{"formula": "Rh2 Si1 Zr1", "sg": "#63", "xc": "r2SCAN", "Rh–Si nearest-neighbor distance [Å]": 2.43, "Zr–Si nearest-neighbor distance [Å]": 2.77}
{"formula": "Ga4 La2 Pd5", "sg": "#69", "xc": "r2SCAN", "mean La Bader volume [Å3]": 22.9, "mean Pd Bader volume [Å3]": 20.8, "mean Ga Bader volume [Å3]": 15.9}
{"formula": "PdPtAgBi", "sg": "F-43m", "xc": "r2SCAN", "reflectance dip wavelength [nm]": 710, "reflectance at the dip minimum [%]": 37}
{"formula": "In3 Pd2 Zr3", "sg": "#189", "xc": "r2SCAN", "reflectance at a wavelength of 450 nm [%]": 49, "reflectance at a wavelength of 550 nm [%]": 54, "reflectance at a wavelength of 633 nm [%]": 55, "reflectance at a wavelength of 650 nm [%]": 55}
{"formula": "B1 In1 Ta2", "sg": "#194", "xc": "r2SCAN", "2p orbital population per B atom (occupied states)": 2.6, "centroid of the occupied B 2p PDOS (EF = 0) [eV]": -3.41}
{"formula": "Ba2 Ca1 Sn2", "sg": "#12", "xc": "r2SCAN", "CIE L*": 75, "CIE 1976 a* coordinate": -1, "CIELAB b*": 1, "chroma (C*ab)": 1}
{"formula": "Cl6 Li1 Na1 Sb1", "sg": "#163", "xc": "r2SCAN+rVV10", "magnetization [T]": 0.053}
{"formula": "B1 Bi1 Ra1 S4", "sg": "#12", "xc": "r2SCAN+rVV10", "electron band mass [m₀]": 0.60}